First-principles data

| Formula | System | Functional | Remark | Result |
|---|---|---|---|---|
| CH₃OH* → CH₂OH* + H* on ethylbenzene-precovered Ru(101̄5) (1.8 molecules/nm²) | 1.69 nm² cell, PhEt: ethylbenzene | r2SCAN+rVV10//rev-vdW-DF2 | the same calculation in rev-vdW-DF2 missed its lab check on clean surfaces' barriers; any barrier to entering the layer is left out | TS energy vs. gas-phase reactant -0.31 eV |
| elementary step CHCH₂CCCH* + * → CH₂CCCH* + CH* on Rh(211) | - | r2SCAN+rVV10//rev-vdW-DF2 | the same calculation in rev-vdW-DF2 missed its lab check; the slab's lower magnetic state isn't used | forward activation barrier from the adsorbed reactant 0.70 eV |
| vacancy of O at the head-to-tail 90° domain wall on (011) in polar orthorhombic (Pca21) HfO2 | a twin that exchanges b and c, by the operation (a,c,b), charge +2, defect at (0.25, 0.75, 0.75) of the non-polar parent's cell, 3-fold O site, one defect per 74 Å² of wall | LDA on r2SCAN+rVV10 geometries | not checked against measurements; the periodic cell distorts the wall's potential step; a lower state, in which the wall leaves or distant rows reverse, isn't counted; the wall slides freely from some places; uncorrected for its images' field, which can attract the wall | defect-to-DW binding energy (positive means attraction) 0.869 eV |
| HfF₄ surface with (100) orientation | reaction Hf(Me2amd)3* + F* → Hf vacancy + HfF(Me2amd)3(g) (Me2amd = N,N'-dimethylacetamidinate) at a top Hf atom (originally bonded to 6 F), 1.52 nm² supercell | HSE06-D3(BJ)//r2SCAN+rVV10 | not checked against measurements; a state may be metastable | E_des of the etch product 3.75 eV |
| exchange reaction Ge(OH)₃(OGe(OH)₃) + H₃PO₄ → P(O)(OH)₂(OGe(OH)₃) + Ge(OH)₄ in aqueous medium | non-ionized species at 1 mol·L⁻¹ in pure water, solvent not modeled explicitly | LC-ωPBE-D3(BJ)/SMD//B3LYP-D4 | checked against only a few measurements | ΔG_rxn at 25 °C -1.7 kJ/mol |
| gaseous trimethylbismuth (BiMe3) | C atom (bonded to 3 H and Bi; one of 3 alike), free molecule | r2SCAN ΔSCF on r2SCAN+rVV10 geometries | its lab check passed, but lacked some of these elements | C 1s photoelectron peak position on a vacuum-referenced binding-energy scale calibrated with one experimental line 289.49 eV; ΔBE(C 1s) vs. gas-phase CH₄ (reference C bonded to 4 H) -1.35 eV; C 1s initial-state shift vs. C bound to 4 H in CH₄(g) 0.16 eV; final-state relaxation contribution to the C 1s chemical shift from carbon bonded to 4 hydrogen atoms in the free CH₄ molecule -1.51 eV |
| baddeleyite (ZrO₂) | substitutional Sb on the Zr site (Sb(Zr)), charge 0, spin 1/2, about C1 symmetry, nucleus: Zr with 7 O at 2.05 to 2.28 Å, 3.89 Å from the atom with the most spin | DD-PBE0 on HSE06 geometries | this charge is never the stable one; the isotropic part lacks core polarization | ⁹¹Zr anisotropic hyperfine coupling constant b (A∥ = a + 2b) -1.42 MHz |
| tetragonal (P42/nmc) ZrO2 with La on 12.5% of the cation sites and compensating vacancies on 3.12% of the O sites, with the dopants filling adjacent cation planes in turn, normal to the polar phase's a axis | Zr₂₈La₄O₆₂ supercell, cell shape and volume relaxed to zero stress | r2SCAN+rVV10 | the tetragonal cell is distorted, and is tetragonal only on average | mean Bader net atomic charge on lanthanum 2.16 e; mean Bader net atomic charge on zirconium 2.69 e; mean Bader net atomic charge on oxygen -1.35 e |
| beta-Si₃N₄ | Mg–vacancy defect pair (Mg(Si)–V(N)), charge +1, Cs symmetry, atom: the defect's Mg, with 3 N as neighbours | DFT-r2SCAN | - | highest local vibrational mode (LVM) frequency with only this atom allowed to move 519 cm^-1; Einstein-oscillator wavenumber ν̃_E for one atom vibrating along its second-stiffest axis in an otherwise rigid lattice 474 cm^-1; Einstein-oscillator wavenumber ν̃_E for one atom vibrating along its axis of smallest force constant in an otherwise rigid lattice 203 cm^-1 |
| HCOOH adsorbed on bare RuO2(110) | coverage 0.85 per nm², intact | vdW-DF2 | the same calculation in r2SCAN+rVV10 missed its lab check; at best metastable, as a reacted form is lower in r2SCAN+rVV10 | adsorption energy, defined as E(adsorbate/surface) − E(surface) − E(free adsorbate) -1.14 eV |
| thermal Mo ALD on Mo(321) using sequential pulses of CpMo(CO)2(allyl), O₃ and H₂ | doses: 10 Pa for 2 s then 100 Pa for 10 s then 100 Pa for 10 s, with 5 s purges | a mean-field microkinetic model on optB88-vdW//rev-vdW-DF2 (worse than guessing on published processes) | this model missed its lab check; every site acts as a step edge in the model; the precursor already loosens a ligand as it lands; the model has no sink for the precursor's carbon, so any that stays limits growth; no sign that the precursor is stable; saturation is unsure, as dense layers rebuild the surface | highest temperature of the ALD window, scanned from 50 to 400 °C 400 °C |
| amorphous Ga-Zn oxide (Ga:Zn = 1:2) | O atom (neighbours Ga at 1.86 Å (which has 3 O), Zn at 1.94 Å (4 O), Zn at 1.95 Å (4 O); 3.47 Å from the defect) at an O vacancy holding one H (charge 0; as H on metal; the missing O was bonded to 1 Ga and 2 Zn; nearest metals Zn at 1.4 Å, Zn at 2.0 Å, Ga at 2.6 Å, Ga at 3.2 Å and Zn at 3.5 Å) | HSE06 on r2SCAN geometries | not checked against measurements; a learned potential made the glass; this form is never the stable one in HSE06 | ¹⁷O Fermi contact term -47.4 MHz; ¹⁷O hyperfine tensor eigenvalue closest to zero -31.7 MHz; ¹⁷O hyperfine coupling A_yy (intermediate-magnitude principal value) -32.2 MHz; principal ¹⁷O HFCC (largest in magnitude) -78.2 MHz |